DFT results

r2SCAN run on NaLiGeTeO6 (R3, rhombohedral), (0001)-plane biaxial strain: -1% finished: total energy per atom referenced to zero strain = 2.808 meV atom⁻¹, mean in-plane stress (negative in compression) = -3.643 GPa
MACE-MPA-0 (machine-learned potential) run on zircon-type ScPO4 (I41/amd), +2.4% uniaxial strain along [100], other dimensions held finished: total energy per atom referenced to zero strain = 4.025 meV atom⁻¹, applied uniaxial stress (σ > 0 for tension) = 4.641 GPa
PET-OMat-S (machine-learned potential) run on Hf4Ru3Co (Pmmm, orthorhombic), (001)-plane biaxial strain: +1% finished: total energy per atom referenced to zero strain = 3.161 meV atom⁻¹, mean in-plane stress (negative in compression) = 2.964 GPa
r2SCAN run on Cs3Ag2I (P4/mmm, tetragonal), +3% [100] uniaxial strain finished: total energy per atom referenced to zero strain = 1.801 meV atom⁻¹, applied uniaxial stress (σ > 0 for tension) = 0.447 GPa
SevenNet-l3i5 (machine-learned potential) run on Ti2N2S (Cmc21, orthorhombic), +1% [001] uniaxial strain finished: total energy per atom referenced to zero strain = 0.307 meV atom⁻¹, applied uniaxial stress (σ > 0 for tension) = 0.533 GPa
HSE06 run on Ba3Be3As2PH3 (R3, rhombohedral), (10-10)-plane biaxial strain: +2.4% (remark: doubtful: two programs disagree under PBEsol) finished: total energy per atom referenced to zero strain = 7.702 meV atom⁻¹
CHGNet 0.3.0 (machine-learned potential) run on SrN (C2/m, monoclinic), under +4.5% shear between [100] and [010] finished: total energy per atom referenced to zero strain = 0.272 meV atom⁻¹, shear stress = 0.021 GPa
rev-vdW-DF2 run on WMo2S2Se4 (Cm), -3.6% biaxial strain in the (001) plane finished: total energy per atom referenced to zero strain = 22.75 meV atom⁻¹, mean in-plane stress (negative in compression) = -5.536 GPa
CHGNet 0.3.0 (machine-learned potential) run on La3B2C2N2 (C2/m, monoclinic), (100)-plane biaxial strain: +0.5% finished: total energy per atom referenced to zero strain = 0.261 meV atom⁻¹, mean in-plane stress (negative in compression) = 0.495 GPa
GAM run on HgAl2Po4 (I-4), +3% biaxial strain in the (001) plane, other dimensions held finished: total energy per atom referenced to zero strain = 7.907 meV atom⁻¹, mean in-plane stress (negative in compression) = 1.112 GPa
PET-OMAD-S+D3(BJ) (machine-learned potential) run on Ru2GeSi (P21, monoclinic), (010)-plane biaxial strain: -1.2% finished: total energy per atom referenced to zero strain = 3.557 meV atom⁻¹, mean in-plane stress (negative in compression) = -3.705 GPa
LDA run on hexagonal Ge2Bi2Te5 (P-3m1), -2.4% biaxial strain in the (0001) plane finished: total energy per atom referenced to zero strain = 9.400 meV atom⁻¹, mean in-plane stress (negative in compression) = -2.183 GPa
EAM (force field) run on Ag4Co (Ibam, orthorhombic), +0.75% [100] uniaxial strain finished: total energy per atom referenced to zero strain = 0.159 meV atom⁻¹, applied uniaxial stress (σ > 0 for tension) = 0.407 GPa
MACE-MPA-0 (machine-learned potential) run on LaY2O4 (Cmcm, orthorhombic), (001)-plane biaxial strain: +0.75% finished: total energy per atom referenced to zero strain = 1.121 meV atom⁻¹, mean in-plane stress (negative in compression) = 1.583 GPa
PET-OMat-S (machine-learned potential) run on NpPt (Cmcm, orthorhombic), +3% biaxial strain parallel to (001), zero out-of-plane strain finished: total energy per atom referenced to zero strain = 25.85 meV atom⁻¹, mean in-plane stress (negative in compression) = 5.735 GPa
SevenNet-0 (machine-learned potential) run on Ta4RuCo7 (P2/m, monoclinic), (001)-plane biaxial strain: +2.4% finished: total energy per atom referenced to zero strain = 8.292 meV atom⁻¹, mean in-plane stress (negative in compression) = 4.168 GPa
PET-MAD-S 1.6 (machine-learned potential) run on SnGeSe2 (C2/m, monoclinic), -2% [0001] uniaxial strain finished: total energy per atom referenced to zero strain = 1.589 meV atom⁻¹, applied uniaxial stress (σ > 0 for tension) = -1.015 GPa
PBEsol run on BaTiSe3 (P3m1, trigonal), under +3% shear between [0001] and [11-20] finished: total energy per atom referenced to zero strain = 2.099 meV atom⁻¹, shear stress = 0.858 GPa
PET-OMat-S (machine-learned potential) run on VFe2Pd6 (Fmmm, orthorhombic), -2% [001] uniaxial strain finished: total energy per atom referenced to zero strain = 1.969 meV atom⁻¹, applied uniaxial stress (σ > 0 for tension) = -2.157 GPa
r2SCAN run on Ag2GeS2Te (Imm2, orthorhombic), under +1.5% shear between [001] and [100] finished: total energy per atom referenced to zero strain = 0.294 meV atom⁻¹, shear stress = 0.252 GPa
MACE-MPA-0 (machine-learned potential) run on ReO3-type ScF3, uniaxial [110] strain of -3%, laterally clamped finished: total energy per atom referenced to zero strain = 6.580 meV atom⁻¹, applied uniaxial stress (σ > 0 for tension) = -4.219 GPa
MACE-MPA-0 (machine-learned potential) run on CaAuGa (Pnma, orthorhombic), under +1.8% shear between [001] and [100] finished: total energy per atom referenced to zero strain = 0.421 meV atom⁻¹, shear stress = 0.343 GPa
BEEF-vdW run on GeSb2Te4 (R3m), +0.75% shear strain between [1-100] and [0001] finished: total energy per atom referenced to zero strain = 0.036 meV atom⁻¹, shear stress = 0.056 GPa
r2SCAN run on Ca2LaInS4 (P2/m), +2.4% biaxial strain in the (001) plane, other dimensions held finished: total energy per atom referenced to zero strain = 10.40 meV atom⁻¹, mean in-plane stress (negative in compression) = 2.686 GPa